According to r2SCAN, trigonal SrGaGeH (P3m1) has a most intense Raman peak of 250 cm^-1, a % of total integrated Raman intensity in the dominant peak of 73, a Raman scattering efficiency of the most intense mode of 10000 ×10⁻⁹ per cm per sr, a summed Raman efficiency ΣS_i (all peaks) of 14000 ×10⁻⁹ per cm per sr and a ⟨ε_∞⟩ of 13.41. According to r2SCAN, tetragonal TmZn12 (I4/mmm) has a ρ(300 K) of 10.0 μΩ-cm. According to r2SCAN+rVV10 and PBEsol+U, tetragonal ZnMnTe2 (P-4m2) has a C11 of 72.7 GPa, a C12 of 25.5 GPa, a C13 of 40.0 GPa, a C33 of 65.1 GPa, a C44 of 21.9 GPa and a C66 of 11.0 GPa. At the r2SCAN level, tetragonal Ca4Al6WO16 (I-4) (remark: signs depend on the cell's orientation) shows a d31 (SHG) of 0.54 pm/V and a d14 (SHG) of -0.01 pm/V. At the r2SCAN and r2SCAN+rVV10 level, BaGa2SiSe6 (P1) shows a largest ω_LO among the polar modes of 447 cm^-1. According to r2SCAN, tetragonal Ba3Nb2O7 (I4/mmm) has a zero-point volume expansion of 0.60 % of volume, a mean atomic volume V_at (T = 300 K) of 15.28 Å³ per atom, a density at 300 K of 6.43 g/cm3, a static-lattice bulk modulus of 140 GPa, an inverse compressibility at 0 K of 136 GPa and an inverse compressibility at 300 K of 133 GPa. At the r2SCAN and r2SCAN+rVV10 level, orthorhombic CaAu2SnSe4 (I222) shows a highest linear electro-optical (Pockels) coefficient of 1.29 pm/V, a largest EO figure of merit n³r of 28.0 pm/V and a largest n³r divided by the dielectric constant along the field of 3.20 pm/V. According to r2SCAN+rVV10, YBiS3 (P21/m) (at 300 K) has a lattice thermal conductivity κ_L in the a direction of 3.7 W/mK, a lattice thermal conductivity along the b axis of 6.1 W/mK and a κ_ph ∥ c of 0.89 W/mK. At the r2SCAN level, Ca3Ga2P4 (C2/c) shows a mean polar LO phonon energy of 33 meV. At the r2SCAN+U level, stibivanite (VSb2O5) (C2/c) (at 300 K) shows a phononic part of the thermal conductivity of 2.9 W/mK, a k_L (no isotope scattering) of 2.9 W/mK, a lattice thermal conductivity κ_L for 100 nm grains of 2.2 W/mK, a thermal diffusivity α (lattice only) of 1.4 mm²/s, a volumetric heat capacity at constant volume of 2.10 MJ/(m³ K) and a specific-heat-weighted anharmonic phonon linewidth in percent of frequency of 2.3. At the r2SCAN with spin–orbit coupling level, holes in orthorhombic HfCoAs (Pnma) (remark: The undoped crystal's own electrons and holes change the coefficient by 10 μV/K or more up to 10²¹ per cm³ at 300 K, up to 10²¹ at 600 K and up to 10²¹ at 900 K, and the second set's often at heavier doping and lower temperature too. Those values, of which some even have their sign reversed, hang on the overlap, and on giving electrons and holes the same relaxation time. r2SCAN can close a real gap. HSE06 gives these bands no gap) shows a (PF/τ)_max (300 K) of 9.0 ×10¹⁰ W/(m K² s), a (PF/τ)_max (600 K) of 4.9 ×10¹⁰ W/(m K² s) and a (PF/τ)_max (900 K) of 0.77 ×10¹⁰ W/(m K² s). At the r2SCAN level, orthorhombic copper indium disulfide (CuInS2) (Pna21) (at 300 K) shows a 50% thermal conductivity accumulation frequency of 34 cm^-1 and a 90% thermal conductivity accumulation frequency of 82 cm^-1.